Crystal  Space group  Theory  Volume [Å³/atom]
Nb8Ni  #139  r²SCAN  17.2
Cs2Tl3F5  #12  r²SCAN  23.9
K3Y2PuS6  #12  r2SCAN+rVV10  25.9
KCdRuCl6  P312  r2SCAN+rVV10  27.2
CaScPuO6  #163  r2SCAN+U  14.0
Pt2SbSe3  #164  r²SCAN  21.5
La2YSe3  P-3m1  r2SCAN+rVV10  26.5
SrCu2Ag3  #191  r²SCAN  19.3